According to mBJ, the neutral silicon vacancy (site 4 of 4) in triclinic ordered Si0.5Ge0.5 (P1) (32-atom supercell) has a calculated widest gap near the Fermi level of 0.396 eV and a calculated gap between filled and empty levels of 0.000 eV. When Si0.5Ge0.5 (alloy, amorphous) is measured, the optical gap is 1.45 eV (film, hydrogenated a-Si,Ge:H, about 50 at.% Ge, glow discharge, Tauc plot).
At the DFT-LDA level, trigonal Se4SnTi (P-3m1) shows a density of states within about 0.4 eV of the Fermi level of 0.307 states/eV per atom, a shear modulus (Hill average) of 22.36 GPa, a Young's modulus (Hill average) of 56.75 GPa, an elastic constant C11 of 123.8 GPa, an elastic constant C12 of 32.21 GPa and an elastic constant C13 of 18.71 GPa.